compound & case & method & remark & result \\
\hline
aqueous cleavage of the Ga-N bond of Ga(OH)2(H2O)-NHGa(OH)2(H2O) (a cluster model of GaN) by oxalic acid & 3 additional explicit water molecules, 1 M etchant, pathway in which the metal first binds the incoming group & ωB97M-V/C-PCM//B3LYP-D4 & this method missed its lab check; rough, as its top isn't a saddle; the metal has fewer neighbors than in many solids, so may react far more easily than its film; the metal may hold too few waters; ωB97M-V's barriers on metals are below measured ones; forms with a further bridge, which can be much lower, were left out & Gibbs free energy barrier at 25 °C (largest rise from the reactants or any preceding minimum) 59.3 kJ/mol; log10 of the per-bond transition state theory rate in s⁻¹ at 25 °C in 1 M etchant 2.4 \\
aqueous cleavage of the Si-O bond of Si(CH=CH2)(OH)2-OSiH3 (a cluster model of a low-k film or a silane's monolayer) by acid hydrolysis with H3O⁺ & 3 extra explicit H2O, [etchant] = 1 M, associative pathway & ωB97M-V/SMD//B3LYP-D4 & this method missed its lab check; a structure keeps a stray imaginary mode; probably too high, as the hydronium must stay beside the bond & Gibbs free energy barrier at 25 °C (largest rise from the reactants or any preceding minimum) 88.3 kJ/mol; log10 of the per-bond transition state theory rate in s⁻¹ at 25 °C in 1 M etchant -2.7; per-bond log_10(k_TST/L mol⁻¹ s⁻¹) at 25 °C in the dilute limit -2.7 \\
OH⁻-induced splitting of the Si–N bond of the water-solvated silicon nitride cluster SiF3-NHSi(OH)3 & with 3 extra explicit water molecules and 1 M etchant, via an associative route other than the lowest route identified & ωB97M-V/SMD//B3LYP-D4 & this method missed its lab check; ωB97M-V's Si-N barriers are far below those from measured etch rates & Gibbs free energy barrier at 25 °C (largest rise from the reactants or any preceding minimum) 72.4 kJ/mol \\
Ge(GeH3)(OH)2-GeH3/H2O etch reaction (germanium cluster model, Ge-Ge bond breaking, HF-assisted, aqueous) & with 3 extra water molecules treated explicitly, 1 mol L⁻¹ etchant, direct pathway involving no adduct & ωB97M-V/SMD//B3LYP-D4 & this method missed its lab check; ωB97M-V's barriers for Ge and SiGe are far above those from measured etch rates & Gibbs free energy barrier at 25 °C (largest rise from the reactants or any preceding minimum) 147.5 kJ/mol; log10 of the per-bond transition state theory rate in s⁻¹ at 25 °C in 1 M etchant -13.1; per-bond log_10(k_TST/L mol⁻¹ s⁻¹) at 25 °C in the dilute limit -13.1 \\